Simulation summary

crystal, space group, system, functional, remark, substitution energy [eV]
IrGe4, P3_121, "Re on the Ge site (site 2 of 3), 1/24 substitution", DFT (PBEsol), -, 2.37
ordered In0.25Ga0.5Al0.25As, I-42m, "Ge on the Ga site, 1/10 substitution", HSE06 hybrid DFT, doubtful: it includes the strain energy of another functional's geometry, 1.81
Zr2Ni2Si3, P21/m, "Hf substituting for Zr (9-fold site), 1 in 8", r²SCAN+SOC, -, 0.45
HfPt6Cu, P4/mmm, "Mn on the Cu site, 1/4 substitution", r²SCAN+rVV10, -, -1.52